Calculated properties

NiCo₂Fe [No. 123], (100)-plane biaxial strain: +1%, cell clamped out of plane
functional: GGA-PBEsol
average nearest-neighbor distance: 2.468 Å
shortest Co–neighbor distance in the first coordination shell: 2.468 Å
longest Co–neighbour distance in the first coordination sphere: 2.491 Å

CdZnSn2O6 [R3], on the lattice of MgZnSn2O6
functional: GGA-PBE
average nearest-neighbor distance: 2.045 Å
mean distance d_avg of the 6 nearest atoms from the Cd site: 2.309 Å

AlBNP [No. 187], +2% [112̄0] uniaxial strain, lateral dimensions fixed
functional: PBE+D3(BJ)
average nearest-neighbor distance: 1.834 Å
shortest N–neighbor distance in the first coordination shell: 1.836 Å
longest N–neighbour distance in the first coordination sphere: 1.843 Å

MoW₃S₈ [No. 25], (010)-plane biaxial strain: -3.6%, cell clamped out of plane
functional: PBE+D3(BJ)
average nearest-neighbor distance: 2.383 Å
shortest Mo–neighbor distance in the first coordination shell: 2.378 Å
longest Mo–neighbour distance in the first coordination sphere: 2.381 Å